Computed values

Compound; Space group; System; Functional; Result
MgScNi; I4mm; -; HSE06; "electronic density of states near the Fermi level (within about 0.2 eV) 0.365 states/eV per atom; Fermi velocity averaged over the Fermi surface 6.713 10⁵ m/s"
BaO4; P2/m; -; SCAN+rVV10; electronic density of states near the Fermi level (within about 0.2 eV) 0.650 states/eV per atom
VTaNb; P3m1; -; LDA (VWN); "electronic density of states near the Fermi level (within about 0.2 eV) 1.552 states/eV per atom; Fermi velocity averaged over the Fermi surface 3.009 10⁵ m/s"
PdAuAgIn; I-4m2; -; HISS; "electronic density of states near the Fermi level (within about 0.2 eV) 0.282 states/eV per atom; Fermi velocity averaged over the Fermi surface 13.04 10⁵ m/s; VRH shear modulus G 25.52 GPa; modulus of elasticity (Hill average) 71.67 GPa; C11 148.8 GPa; C12 99.12 GPa"
LaInSi; P6₃/mmc; -; HSE06; electronic density of states near the Fermi level (within about 0.2 eV) 0.161 states/eV per atom
CaPt₂Sn; P4/mmm; -; r2SCAN; "electronic density of states near the Fermi level (within about 0.2 eV) 0.406 states/eV per atom; Fermi velocity averaged over the Fermi surface 7.556 10⁵ m/s; direction-averaged ωp 6.493 eV; in-plane Drude plasma frequency 5.827 eV; bare c-axis plasma frequency ωp,c 7.652 eV; directionally averaged resistivity–mean free path product 10.88 10⁻¹⁶ Ω m²"
ScNi₂Si₂; I4/mmm; -; LDA; electronic density of states near the Fermi level (within about 0.2 eV) 0.692 states/eV per atom
MnP-type WP; -; -; LDA; electronic density of states near the Fermi level (within about 0.2 eV) 0.398 states/eV per atom
Ta₂NbPt; P4/mmm; -; LDA (VWN)+SOC; "electronic density of states near the Fermi level (within about 0.2 eV) 0.906 states/eV per atom; Fermi velocity averaged over the Fermi surface 3.320 10⁵ m/s"
NiPtSb2; P-3m1; -; WC; "electronic density of states near the Fermi level (within about 0.2 eV) 0.556 states/eV per atom; Fermi velocity averaged over the Fermi surface 6.374 10⁵ m/s"
Zn₂Ge; Fm-3m; -; PBEsol; "electronic density of states near the Fermi level (within about 0.2 eV) 0.211 states/eV per atom; Fermi velocity averaged over the Fermi surface 10.35 10⁵ m/s; VRH shear modulus G 14.83 GPa; modulus of elasticity (Hill average) 41.67 GPa; C11 85.91 GPa; C12 66.67 GPa"
BaCu₂P₂; I4/mmm; -; rSCAN; electronic density of states near the Fermi level (within about 0.2 eV) 0.489 states/eV per atom
TaWV₂Ge₂; P4mm; -; HSE06; electronic density of states near the Fermi level (within about 0.2 eV) 0.493 states/eV per atom
Ta5Cr; P4/mmm; -; LDA; electronic density of states near the Fermi level (within about 0.2 eV) 1.179 states/eV per atom
BaInPdCd; R3m; -; r2SCAN; "electronic density of states near the Fermi level (within about 0.2 eV) 0.617 states/eV per atom; Fermi velocity averaged over the Fermi surface 4.516 10⁵ m/s"
CuAgHgSnSe₂Te₂; C2; biaxially strained by +0.8% in the (010) plane; r2SCAN+D3(BJ)+SOC; electronic density of states near the Fermi level (within about 0.2 eV) 0.063 states/eV per atom